First-principles data

Q: What does optB88-vdW give for rhombohedral Pd3S2(10-11) [R32, #155] (17.5 Å thin film)?
A: The vacuum work function is 4.9 eV.

Q: What does DFT-HSE06 give for the Ru_{Mg}^{×} defect in orthorhombic MgRuO4 [Pnc2, #30] (24-atom cell, chemical potentials of the pure elements) (remark: doubtful: it includes the strain energy of another functional's geometry)?
A: The formation energy is 1.8 eV.

Task: estimate the DFT-PBEsol result for orthorhombic ZnGaSnSb3 [Imm2, #44].
Answer: cell length a 4.414 Å, length of lattice vector b 4.435 Å, lattice parameter c 18.57 Å, ρ_calc 5.655 g/cc, nearest-neighbor distance averaged over all atoms 2.666 Å and closest atom–atom distance 2.612 Å

Q: What does rVV10 give for tetragonal ThFe2Ge2(101) [I4/mmm, #139] (11.3 Å thin film)?
A: The magnetization M is 0.7 μB per atom.

Q: What does rev-vdW-DF2 give for the La_{Ga}^{×} defect (4-fold site) in tetragonal La2Ni4InGa3 [P-4m2, #115] (cell size N_atoms = 30)?
A: The density of electronic states g(E) within roughly 0.4 eV on either side of the Fermi level is 0.743 states/eV per atom.

Task: estimate the HSEsol result for orthorhombic TiCoP(010) [Pnma, #62] (3.5 Å thin film).
Answer: vacuum work function 4.5 eV

Task: estimate the DFT-r2SCAN result for Bi substituting for Ti in Mg2TiO4 [P4122] (1 in 4).
Answer: substitution energy E_sub 8.3 eV

Q: What does rVV10 give for a 2D form of orthorhombic Sc2S2BrI [Pmm2, #25] (1 ML) (remark: doubtful)?
A: The conduction-band effective mass is 0.99 m₀.

Task: estimate the DFT (LDA) result for the (110) surface of Sc4RhPd3 [P4/mmm] (9.1 Å film).
Answer: vacuum work function 3.4 eV

Q: What does DFT-PBEsol give for orthorhombic CaSn4Se6(010) [Cmm2, #35] (8.8 Å thin film) (remark: doubtful)?
A: The density of electronic states g(E) within roughly 0.2 eV on either side of the Fermi level is 0.464 states/eV per atom.

Q: What does DFT-HSE06 give for Sr2SbNO3 [Cmcm]?
A: The ρ_calc is 5.823 g/cc, the nearest-neighbor distance averaged over all atoms is 2.137 Å, the cell length a is 12.47 Å, the length of lattice vector b is 5.730 Å, the lattice parameter c is 5.730 Å and the average distance from Sb to its 6 nearest neighbors is 2.020 Å.

Q: What does r2SCAN+SOC give for a 2D form of monoclinic TaMoS4 [Pc, #7] (2 layers thick)?
A: The vacuum work function is 6.1 eV.

Q: What does rSCAN give for the V_{Sn}^{×} defect (site 3 of 4) in tetragonal SrY2Sn9 [P4/mmm, #123] (24-atom cell, chemical potentials of the pure elements) (remark: doubtful: it includes the strain energy of another functional's geometry)?
A: The formation energy is 0.5 eV.

Task: estimate the DFT-PBEsol result for the O_{i}^{×} defect in rhombohedral Ni6ZnAl8 [R-3, #148] (60-atom cell, chemical potentials of the pure elements).
Answer: formation energy -1.9 eV

Task: estimate the r2SCAN+D3(BJ) result for the Ga_{Si} defect (site 3 of 4) in monoclinic silica (SiO2) [P2_1/c, #14] (1/16 substitution).
Answer: M_tot per cell 1 μB and max. atomic spin moment ms 0.360 μB

Task: estimate the GAM result for the (100) surface of Rb2NbO3F [I4mm] (10.0 Å film).
Answer: E_vac − E_VBM 3.4 eV